Computed values

* the reaction Al(CH2CHCH2)I* → AlI* + CH2CHCH2* on Al/Ni-terminated NiAl(110): RPBE//rev-vdW-DF2 (remark: this method puts whole depositions too far uphill) reaction energy (each species adsorbed separately) 0.30 eV
* *COOH → *CO2 + *H on Al3Ti(110) (Al-terminated): r2SCAN+rVV10//rev-vdW-DF2 (remark: not checked against measurements) reaction energy (each species adsorbed separately) -0.34 eV
* Mo(110) with 0.9 F/nm² on the terrace, etch step *MoF2 + *F → MoF3(g) (the Mo is an adatom, and takes F from the terrace), A = 1.12 nm² per surface cell: rev-vdW-DF2//r2SCAN+rVV10 (remark: not checked against measurements) reaction energy (to the adsorbed product in its lowest form found) 0.44 eV
* the reaction cyclo[CH(O)CH2CHCHCHCHCH2CH]* → cyclo[C(O)CH2CHCHCHCHCH2CH]* + H* on Cu(111): r2SCAN+rVV10//rev-vdW-DF2 (remark: not checked against measurements) reaction energy (each species adsorbed separately) -0.46 eV
* bare α-Al2O3(0001), reaction HfCl3* → HfCl2* + Cl* (further dissociation; following HfCl4 → HfCl3* + Cl*; the grafted Hf is bonded to three O of the surface), 1.37 nm² cell: rev-vdW-DF2//r2SCAN+rVV10 (remark: not checked against measurements; the initial surface has a lower form) reaction energy 0.98 eV, reaction energy (to the product, at the best site found) -0.72 eV
* step in which adsorbed CHCHCHCCCHO and adsorbed O react to give adsorbed CCHCHCCCHO and adsorbed OH on Ir(211): optB88-vdW//rev-vdW-DF2 (remark: not checked against measurements) reaction energy (each species adsorbed separately) 0.08 eV
* cleavage of H from the cyclic adsorbate cyclo[C(C(CH2)2)CH(O)CHC(CH2)CHCH]*, leaving cyclo[C(C(CH2)2)CH(O)CHC(CH)CHCH]* and H*, on Ru(0001): r2SCAN+rVV10//rev-vdW-DF2 (remark: not checked against measurements) reaction energy (each species adsorbed separately) 0.36 eV
* the reaction MoNF3* → MoNF2* + F* on Mo/N-terminated β-Mo2N(001): rev-vdW-DF2 (remark: this method puts whole depositions too far uphill) reaction energy (each species adsorbed separately) 0.50 eV
* amorphous HfO2 surface bearing 6.7 OH groups per nm², reaction [C6H6N]* + HfCl4 → Cl* + [C6H6N]HfCl3 at a full inhibitor layer of aniline (bound by aniline + OH* → C6H6N* + H2O; 4.2 per nm²), less one molecule per cell,, slab cell with a surface area of 1.19 nm²: ωB97M-V//r2SCAN+rVV10 (remark: not checked against measurements; one patch of a glass that a learned potential made) reaction energy (from the separated reactants to the separated products) 0.17 eV
* elementary step SiHF* + * → SiH* + F* on C54-TiSi2(111) with Si termination: RPBE//rev-vdW-DF2 (remark: not checked against measurements) reaction energy (each species adsorbed separately) 0.29 eV
* clean (100) surface of TiN, reaction [C2H3O2]* + MoO2Br2 → Br* + [C2H3O2]MoO2Br* at a full inhibitor layer of acetic acid (bound by AcOH → C2H3O2* + ½ H2; 5.6 per nm²), slab cell with a surface area of 1.78 nm²: r2SCAN+rVV10 (remark: not checked against measurements; in the adsorbed product the ligand only bridges to the surface) reaction energy (from the separated reactants to the adsorbed products) -0.33 eV
* SiO2 (amorphous, Si-CH3 coverage 4.1 nm⁻²), etch step (*O)2Si(CH3)2 + HF(g) → (*O)2SiF(CH3) + CH4(g) (HF replacing CH3), central Si with r(Si–O) = 1.64, 1.65 Å and r(Si–C) = 1.84, 1.85 Å before reaction, scissile bond 1.84 Å, A_cell = 1.45 nm²: RPBE//r2SCAN+rVV10 (remark: not checked against measurements; may include the release of crowding strain; one patch of a glass that a learned potential made; one site of one small amorphous model) reaction energy (from the separated reactants to the separated products) -2.57 eV, reaction energy (from the separated reactants to the adsorbed products, before desorption) -2.50 eV, desorption energy of the gaseous product -0.07 eV
* the reaction Al(CH3CH(CH2)CH3)(Cp)* → Al(Cp)* + CH3CH(CH2)CH3* on Al-terminated RuAl(100): rev-vdW-DF2 (remark: this method puts whole depositions too far uphill) reaction energy (each species adsorbed separately) 0.47 eV
* reaction Ni(CH3N(CH2)CH2CH2N(CH3)CH3)* → Ni* + CH3N(CH2)CH2CH2N(CH3)CH3* on Ni/Si-terminated NiSi(111): optB88-vdW//rev-vdW-DF2 (remark: this method puts whole depositions too far uphill) reaction energy (each species adsorbed separately) 0.44 eV
* a-Si3N4 with 4.3 NH2/nm² and 4.3 NH/nm², reaction N-H* + Ru(EtCp)2 → N-Ru(EtCp)* + EtCpH (Ru(EtCp)2 = bis(ethylcyclopentadienyl)ruthenium), slab cell with a surface area of 1.16 nm²: ωB97M-V//r2SCAN+rVV10 (remark: not checked against measurements; its edge-sharing tetrahedra may be unusually reactive; one patch of a glass that a learned potential made; the slab has a lower form) reaction energy (from the separated reactants to the adsorbed products) 1.34 eV, reaction energy (from the separated reactants to the separated products) 1.82 eV, desorption energy of the gaseous product 0.48 eV
* Rh(111) with 1.0 F/nm² on the terrace, etch step *RhF2 + *F → RhF3(g) (the Rh is an adatom, and takes F from the terrace), A = 0.99 nm² per surface cell: rev-vdW-DF2//r2SCAN+rVV10 (remark: not checked against measurements; a structure isn't fully relaxed; its electronic state is in doubt; r2SCAN+rVV10's magnetism here may be an artefact; the open-shell product is less sure) reaction energy (to the separated products) 3.71 eV, desorption energy of the gaseous product 3.23 eV, desorption energy of the gaseous product (from its lowest adsorbed form found) 3.66 eV